LiSc3Cl8 (R-3m, #166) by r2SCAN+rVV10 → Li–Cl nearest-neighbor distance 2.53 Å, Sc–Cl nearest-neighbor distance 2.54 Å
alpha-magnesium bismuthide (P-3m1, #164), interstitial hydrogen atom (H_i), at the defect's most favorable μ limit by r2SCAN+rVV10 with HSE06 band edges → E_form (EF at midgap) 1.51 eV
beta-cesium sulfate, calcium substituting for cesium (Ca_Cs), Wyckoff 4c, x = 0.33, y = 0.25, z = 0.91 by r2SCAN with HSE06 band edges (remark: further charges may be stable) → (0/+) donor level above the valence band 5.22 eV, (0/+) donor level below the conduction band 1.80 eV
Pt3Ge0.25Al0.75 (I4/mcm), random alloy by DFT (r2SCAN) → mean nearest-neighbour Pt–Ge distance 2.78 Å, mean nearest-neighbour Pt–Al distance 2.76 Å
Mg4Sb2O9 (P-3c1, #165), magnesium interstitial (Mg_i) by hybrid DFT (HSE06) (remark: further charges may be stable) → (+/2+) double donor level above the valence band 4.20 eV, (+/2+) double donor level below the conduction band 0.63 eV
orthorhombic-I hafnium oxide (Pbca, #61), nitrogen substituting for oxygen (N_O), Wyckoff 8c, x = 0.13, y = 0.71, z = 0.37 by r2SCAN with HSE06 band edges → number of unpaired electrons in the +3 charge state 0.00, number of unpaired electrons in the +2 charge state 1, number of unpaired electrons in the +1 charge state 0.00, number of unpaired electrons in the 0 charge state 1, number of unpaired electrons in the -1 charge state 0.00
CaLaAgTe3 (P2_1/m, #11), calcium-on-silver antisite defect (Ca_Ag), at the defect's most favorable μ limit by r2SCAN+rVV10 with HSE06 band edges → E_form (EF at midgap) 1.87 eV
M'-lutetium tantalate, nitrogen substituting for oxygen (N_O), Wyckoff position 4g (0.27, 0.43, -0.0), chemical potential limit giving the lowest defect formation energy by r2SCAN with HSE06 band edges (remark: further charges may be stable) → E_form (EF at midgap) 1.42 eV
CsBiF6 (R-3), F vacancy by r2SCAN with HSE06 band edges → 0–0 transition energy for hole capture starting from charge state 0 2.91 eV, Franck–Condon relaxation energy on hole trapping by the 0 charge state 1.36 eV, mean phonon energy ħω for hole capture at q = 0 41 meV, classical barrier ΔEb for non-radiative hole capture in the 0 charge state 0.44 eV, luminescence band maximum for radiative capture of a hole by the defect with charge 0 1.55 eV, PL FWHM (300 K, hole capture, initial charge 0) 0.68 eV
rock-salt TmAs (Fm-3m), (111) surface, ending in half a plane of Tm over As by DFT (r2SCAN) → scalar surface stress ½ Tr f (positive if tensile) -1.1 N/m
fluorite-type cobalt(II) fluoride(331), outermost layer F, subsurface Co by r2SCAN+U → outward relaxation of surface F atoms relative to the slab center 0.01 Å
chalcopyrite zinc germanium arsenide, arsenic interstitial (As_i) by r2SCAN with HSE06 band edges → number of unpaired electrons in the +1 charge state 0.00, number of unpaired electrons in the 0 charge state 1, number of unpaired electrons in the -1 charge state 0.00